Calculations on K2Na2HgSb2 in R-3m, rhombohedral with r2SCAN+rVV10 yield a V_zz at the Hg nucleus of -65.4 ×10²¹ V/m², a Hg-site field-gradient asymmetry parameter of 0.00, a magnitude of e²qQ/h at the Hg site of 612 MHz and a highest ν_NQR(Hg) of 306 MHz.

Calculations on Ti4Rh3Pt2 in C2/m, monoclinic with r²SCAN yield a V_zz at the Pt nucleus of 19.9 ×10²¹ V/m² and a Pt-site field-gradient asymmetry parameter of 0.18.

Calculations on AuBi3 in P21/m, monoclinic with r2SCAN+rVV10 yield a V_zz at the Au nucleus of 5.24 ×10²¹ V/m², an Au-site field-gradient asymmetry parameter of 0.52, a magnitude of e²qQ/h at the Au site of 69.3 MHz and a highest ν_NQR(Au) of 36.2 MHz.

Calculations on AuGe13Si17P in P1 with r²SCAN yield a V_zz at the Au nucleus of 54.2 ×10²¹ V/m², an Au-site field-gradient asymmetry parameter of 0.10, a magnitude of e²qQ/h at the Au site of 717 MHz and a highest ν_NQR(Au) of 359 MHz.

Calculations on VWNiIr in Pmmm, orthorhombic with r²SCAN yield a V_zz at the Ir nucleus of -11.8 ×10²¹ V/m² and an Ir-site field-gradient asymmetry parameter of 0.58.

Calculations on Ba3Pt2In9 in Immm, orthorhombic with r²SCAN yield a V_zz at the Pt nucleus of 11.5 ×10²¹ V/m² and a Pt-site field-gradient asymmetry parameter of 0.23.

Calculations on CaMg3Au in P21/m with r²SCAN yield a V_zz at the Au nucleus of -18.9 ×10²¹ V/m² and an Au-site field-gradient asymmetry parameter of 0.45.

With r²SCAN, we obtain for Zr6PtGe2 in P-62m, hexagonal a V_zz at the Pt nucleus of 40.5 ×10²¹ V/m² and a Pt-site field-gradient asymmetry parameter of 0.00.

With r²SCAN, we obtain for Y3Ir2Zn9 in Immm a V_zz at the Ir nucleus of -13.3 ×10²¹ V/m², an Ir-site field-gradient asymmetry parameter of 0.48, a magnitude of e²qQ/h at the Ir site of 262 MHz and a highest ν_NQR(Ir) of 136 MHz.

Calculations on Ba3La2PuTe6 in C2/m with r2SCAN+rVV10 yield a V_zz at the La nucleus of 0.75 ×10²¹ V/m², a La-site field-gradient asymmetry parameter of 0.71, a magnitude of e²qQ/h at the La site of 3.75 MHz and a highest ν_NQR(La) of 0.761 MHz.

Calculations on Au3TaTe4 in P-43m, cubic with r2SCAN+rVV10 yield a V_zz at the Au nucleus of -12.8 ×10²¹ V/m², an Au-site field-gradient asymmetry parameter of 0.00, a magnitude of e²qQ/h at the Au site of 169 MHz and a highest ν_NQR(Au) of 84.4 MHz.

With r2SCAN+rVV10, we obtain for La5Au2O2 in Fmmm a V_zz at the Au nucleus of 27.9 ×10²¹ V/m², an Au-site field-gradient asymmetry parameter of 0.12, a magnitude of e²qQ/h at the Au site of 370 MHz and a highest ν_NQR(Au) of 185 MHz.